According to DFT-HSE06, a defect pair of the S vacancy and a substitutional Ag impurity at the Zn site in zinc-blende ZnS (F-43m, cubic) (ground-state configuration in each charge state) (remark: not checked against measurements) has an E_f(strained) − E_f(unstrained) for q = -1 at E_F = E_VBM, hydrostatic ΔV/V_0 = -1.5% of -173 meV, an E_f(strained) − E_f(unstrained) for q = -1 at E_F = E_VBM, hydrostatic ΔV/V_0 = +1.5% of 155 meV, a formation energy relative to the unstrained crystal at -2% biaxial strain in the (001) plane, most stable orientation, defect charge -1, Fermi energy at the valence band edge of -263 meV, a formation energy relative to the unstrained crystal at +2% biaxial strain in the (001) plane, most stable orientation, defect charge -1, Fermi energy at the valence band edge of 59 meV, an E_form(ε = -1%) − E_form(ε = 0), uniaxial σ ∥ [110], q = -1, E_F = E_V, lowest-energy orientation of -97 meV and an E_form(ε = +1%) − E_form(ε = 0), uniaxial σ ∥ [110], q = -1, E_F = E_V, lowest-energy orientation of 9 meV.

At the DFT-HSE06 level, Pt on Ga's site in zinc-blende GaP (F-43m) (in its lowest form at each charge) (remark: the spin is unsure; not checked against measurements) shows a ΔE_f (q = 0) at a hydrostatic volume change ΔV/V_0 = -1.5% of -12 meV, a ΔE_f (q = 0) at a hydrostatic volume change ΔV/V_0 = +1.5% of 12 meV, a ΔE_f at -2% biaxial strain in the (001) plane, lowest-energy defect orientation, q = 0 of -25 meV, a ΔE_f at +2% biaxial strain in the (001) plane, lowest-energy defect orientation, q = 0 of 14 meV, a formation enthalpy change of the defect in charge state 0 with uniaxial loading along [110] to -1% strain, preferred orientation of -5 meV and a formation enthalpy change of the defect in charge state 0 with uniaxial loading along [110] to +1% strain, preferred orientation of 4 meV.

According to RPBE, a substitutional Zn impurity in ferrite (iron) (remark: this method missed its lab check) has a hydrostatic strain-induced shift in formation energy at ΔV/V = -1.5% of 69 meV, a hydrostatic strain-induced shift in formation energy at ΔV/V = +1.5% of -70 meV, a change in defect formation energy at -2% biaxial strain in the (110) plane of 110 meV, a change in defect formation energy at +2% biaxial strain in the (110) plane of -98 meV, a change in defect formation energy at -1% strain under uniaxial stress along [100] of 12 meV and a change in defect formation energy at +1% strain under uniaxial stress along [100] of -16 meV.

According to DFT-HSE06, a defect pair of a substitutional Nb impurity at the Zr site and a substitutional Ga impurity at the Zr site in m-zirconia (ground-state configuration in each charge state) (remark: the pair may not be bound; the supercell may bias an open shell's anisotropy; not checked against measurements) has an E_f(strained) − E_f(unstrained) for q = -2 at E_F = E_VBM, hydrostatic ΔV/V_0 = -1.5% of -6 meV, an E_f(strained) − E_f(unstrained) for q = -2 at E_F = E_VBM, hydrostatic ΔV/V_0 = +1.5% of 41 meV, a ΔE_form (-2% biaxial strain, (001) plane, q = -2, E_F at VBM) of -11 meV, a ΔE_form (+2% biaxial strain, (001) plane, q = -2, E_F at VBM) of 16 meV, a formation energy relative to the unstrained crystal at -1% strain under [100] uniaxial stress, charge -2, Fermi energy at the valence band edge of 60 meV and a formation energy relative to the unstrained crystal at +1% strain under [100] uniaxial stress, charge -2, Fermi energy at the valence band edge of -54 meV.

According to DFT-HSE06, a substitutional vanadium impurity at the Ga site in CuAu-type In0.5Ga0.5As (ordered alloy, lowest-energy configuration for each charge state) (remark: not checked against measurements) has a ΔE_f (q = 0) at a hydrostatic volume change ΔV/V_0 = -1.5% of 8 meV, a ΔE_f (q = 0) at a hydrostatic volume change ΔV/V_0 = +1.5% of -7 meV, a strain-induced shift in formation energy under -2% in-plane biaxial strain on (001), charge state q = 0 of 36 meV, a strain-induced shift in formation energy under +2% in-plane biaxial strain on (001), charge state q = 0 of -43 meV, a formation-energy shift for charge state 0 at -1% strain under uniaxial stress along [100] of the tetragonal cell of 9 meV and a formation-energy shift for charge state 0 at +1% strain under uniaxial stress along [100] of the tetragonal cell of -11 meV.

According to DFT-HSE06, a substitutional Os impurity at the In site in zinc-blende indium phosphide (F-43m, cubic) (ground-state configuration in each charge state) has a ΔE_f (q = 0) at a hydrostatic volume change ΔV/V_0 = -1.5% of -110 meV, a ΔE_f (q = 0) at a hydrostatic volume change ΔV/V_0 = +1.5% of 106 meV, a ΔE_f at -2% biaxial strain in the (001) plane, lowest-energy defect orientation, q = 0 of -218 meV, a ΔE_f at +2% biaxial strain in the (001) plane, lowest-energy defect orientation, q = 0 of 68 meV, a formation enthalpy change of the defect in charge state 0 with uniaxial loading along [110] to -1% strain, preferred orientation of -44 meV and a formation enthalpy change of the defect in charge state 0 with uniaxial loading along [110] to +1% strain, preferred orientation of -10 meV.

At the DFT-HSE06 level, a defect pair of a substitutional Ga impurity at the Si site and a substitutional Ga impurity at the Si site in 4H-silicon carbide (P6_3mc, hexagonal) (ground-state configuration in each charge state) (remark: the spin is unsure; not checked against measurements) shows a ΔE_f (q = 0) at a hydrostatic volume change ΔV/V_0 = -1.5% of 186 meV, a ΔE_f (q = 0) at a hydrostatic volume change ΔV/V_0 = +1.5% of -183 meV, a strain-induced shift in formation energy under -2% in-plane biaxial strain on (001), charge state q = 0 of 263 meV, a strain-induced shift in formation energy under +2% in-plane biaxial strain on (001), charge state q = 0 of -308 meV, a formation enthalpy change of the defect in charge state 0 with uniaxial loading along [100] to -1% strain, preferred orientation of -72 meV and a formation enthalpy change of the defect in charge state 0 with uniaxial loading along [100] to +1% strain, preferred orientation of -129 meV.

At the DFT-HSE06 level, a substitutional Ge impurity at the Zn site in sphalerite zinc telluride (ground-state configuration in each charge state) (remark: not checked against measurements) shows a ΔE_f (q = 0) at a hydrostatic volume change ΔV/V_0 = -1.5% of 78 meV, a ΔE_f (q = 0) at a hydrostatic volume change ΔV/V_0 = +1.5% of -76 meV, a strain-induced shift in formation energy under -2% in-plane biaxial strain on (001), charge state q = 0 of 85 meV, a strain-induced shift in formation energy under +2% in-plane biaxial strain on (001), charge state q = 0 of -104 meV, a ΔE_f (q = 0) at -1% strain under uniaxial stress along [110] of 19 meV and a ΔE_f (q = 0) at +1% strain under uniaxial stress along [110] of -28 meV.

According to DFT-HSE06, a defect pair of a substitutional Si impurity at the Hf site and a substitutional Si impurity at the Hf site in monoclinic hafnium oxide (ground-state configuration in each charge state) (remark: the supercell may bias an open shell's anisotropy; not checked against measurements) has an E_f(strained) − E_f(unstrained) for q = +1 at E_F = E_VBM, hydrostatic ΔV/V_0 = -1.5% of -51 meV, an E_f(strained) − E_f(unstrained) for q = +1 at E_F = E_VBM, hydrostatic ΔV/V_0 = +1.5% of 4 meV, a ΔE_form (+2% biaxial strain, (001) plane, q = +1, E_F at VBM) of 24 meV, a formation energy relative to the unstrained crystal at -1% strain under [100] uniaxial stress, charge +1, Fermi energy at the valence band edge of -5 meV and a formation energy relative to the unstrained crystal at +1% strain under [100] uniaxial stress, charge +1, Fermi energy at the valence band edge of -17 meV.

At the DFT-HSE06 level, a defect pair of a substitutional Al impurity at the Y site and a substitutional Al impurity at the Y site in bixbyite yttrium oxide (ground-state configuration in each charge state) (remark: not checked against measurements) shows a ΔE_f (q = 0) at a hydrostatic volume change ΔV/V_0 = -1.5% of -365 meV, a ΔE_f (q = 0) at a hydrostatic volume change ΔV/V_0 = +1.5% of 340 meV, a ΔE_f at -2% biaxial strain in the (001) plane, lowest-energy defect orientation, q = 0 of -698 meV, a ΔE_f at +2% biaxial strain in the (001) plane, lowest-energy defect orientation, q = 0 of 318 meV, a formation enthalpy change of the defect in charge state 0 with uniaxial loading along [110] to -1% strain, preferred orientation of -195 meV and a formation enthalpy change of the defect in charge state 0 with uniaxial loading along [110] to +1% strain, preferred orientation of 27 meV.

According to DFT-HSE06, La on Zr's site next to W on Hf's site in HfZrO4 (Pc) (an ordered alloy, in its lowest form at each charge) (remark: the supercell may bias an open shell's anisotropy; not checked against measurements) has an E_f(strained) − E_f(unstrained) for q = -1 at E_F = E_VBM, hydrostatic ΔV/V_0 = -1.5% of 235 meV, an E_f(strained) − E_f(unstrained) for q = -1 at E_F = E_VBM, hydrostatic ΔV/V_0 = +1.5% of -219 meV, a ΔE_form (-2% biaxial strain, (001) plane, q = -1, E_F at VBM) of 377 meV, a ΔE_form (+2% biaxial strain, (001) plane, q = -1, E_F at VBM) of -352 meV, a formation energy relative to the unstrained crystal at -1% strain under [100] uniaxial stress, charge -1, Fermi energy at the valence band edge of 28 meV and a formation energy relative to the unstrained crystal at +1% strain under [100] uniaxial stress, charge -1, Fermi energy at the valence band edge of -28 meV.

According to DFT-HSE06, a defect pair of a substitutional Ta impurity at the Sn site and a substitutional Ga impurity at the Sn site in rutile tin dioxide (ground-state configuration in each charge state) (remark: the supercell may bias an open shell's anisotropy; not checked against measurements) has an E_f(strained) − E_f(unstrained) for q = +1 at E_F = E_VBM, hydrostatic ΔV/V_0 = -1.5% of -104 meV, an E_f(strained) − E_f(unstrained) for q = +1 at E_F = E_VBM, hydrostatic ΔV/V_0 = +1.5% of 95 meV, a ΔE_form (-2% biaxial strain, (001) plane, q = +1, E_F at VBM) of -136 meV, a ΔE_form (+2% biaxial strain, (001) plane, q = +1, E_F at VBM) of 84 meV, a formation energy relative to the unstrained crystal at -1% strain under [100] uniaxial stress, charge +1, Fermi energy at the valence band edge of -15 meV and a formation energy relative to the unstrained crystal at +1% strain under [100] uniaxial stress, charge +1, Fermi energy at the valence band edge of 9 meV.

At the DFT-HSE06 level, a defect pair of a H interstitial defect and the Te vacancy in zinc-blende cadmium telluride (ground-state configuration in each charge state) (remark: not checked against measurements) shows an E_f(strained) − E_f(unstrained) for q = +1 at E_F = E_VBM, hydrostatic ΔV/V_0 = -1.5% of -3 meV, an E_f(strained) − E_f(unstrained) for q = +1 at E_F = E_VBM, hydrostatic ΔV/V_0 = +1.5% of -6 meV, a formation energy relative to the unstrained crystal at -2% biaxial strain in the (001) plane, most stable orientation, defect charge +1, Fermi energy at the valence band edge of -41 meV, a formation energy relative to the unstrained crystal at +2% biaxial strain in the (001) plane, most stable orientation, defect charge +1, Fermi energy at the valence band edge of 38 meV, an E_form(ε = -1%) − E_form(ε = 0), uniaxial σ ∥ [110], q = +1, E_F = E_V, lowest-energy orientation of -15 meV and an E_form(ε = +1%) − E_form(ε = 0), uniaxial σ ∥ [110], q = +1, E_F = E_V, lowest-energy orientation of 6 meV.

According to DFT-HSE06, La on Ca's site next to a vacancy of Ca in CaF2 (Fm-3m) (in its lowest form at each charge) (remark: the supercell may bias an open shell's anisotropy; not checked against measurements) has a ΔE_f (q = 0) at a hydrostatic volume change ΔV/V_0 = -1.5% of 123 meV, a ΔE_f (q = 0) at a hydrostatic volume change ΔV/V_0 = +1.5% of -129 meV, a ΔE_f at -2% biaxial strain in the (001) plane, lowest-energy defect orientation, q = 0 of 177 meV, a ΔE_f at +2% biaxial strain in the (001) plane, lowest-energy defect orientation, q = 0 of -354 meV, a formation enthalpy change of the defect in charge state 0 with uniaxial loading along [110] to -1% strain, preferred orientation of 24 meV and a formation enthalpy change of the defect in charge state 0 with uniaxial loading along [110] to +1% strain, preferred orientation of -53 meV.

At the DFT-HSE06 level, a defect pair of a substitutional Zn impurity at the Ga site and a Ga antisite on the As site in ZB gallium arsenide (ground-state configuration in each charge state) shows an E_f(strained) − E_f(unstrained) for q = -1 at E_F = E_VBM, hydrostatic ΔV/V_0 = -1.5% of 51 meV, an E_f(strained) − E_f(unstrained) for q = -1 at E_F = E_VBM, hydrostatic ΔV/V_0 = +1.5% of -56 meV, a formation energy relative to the unstrained crystal at -2% biaxial strain in the (001) plane, most stable orientation, defect charge -1, Fermi energy at the valence band edge of -45 meV, a formation energy relative to the unstrained crystal at +2% biaxial strain in the (001) plane, most stable orientation, defect charge -1, Fermi energy at the valence band edge of -253 meV, an E_form(ε = -1%) − E_form(ε = 0), uniaxial σ ∥ [110], q = -1, E_F = E_V, lowest-energy orientation of -80 meV and an E_form(ε = +1%) − E_form(ε = 0), uniaxial σ ∥ [110], q = -1, E_F = E_V, lowest-energy orientation of -84 meV.

At the DFT-HSE06 level, a substitutional Mo impurity in diamond-cubic germanium (ground-state configuration in each charge state) shows a ΔE_f (q = 0) at a hydrostatic volume change ΔV/V_0 = -1.5% of 33 meV, a ΔE_f (q = 0) at a hydrostatic volume change ΔV/V_0 = +1.5% of -31 meV, a ΔE_f at -2% biaxial strain in the (001) plane, lowest-energy defect orientation, q = 0 of 38 meV, a ΔE_f at +2% biaxial strain in the (001) plane, lowest-energy defect orientation, q = 0 of -68 meV, a formation enthalpy change of the defect in charge state 0 with uniaxial loading along [110] to -1% strain, preferred orientation of 11 meV and a formation enthalpy change of the defect in charge state 0 with uniaxial loading along [110] to +1% strain, preferred orientation of -16 meV.